DFT results

Crystal; Symmetry; Method; Formation energy [eV per atom]
MgCo7B16O32; C2; r²SCAN+U; -2.33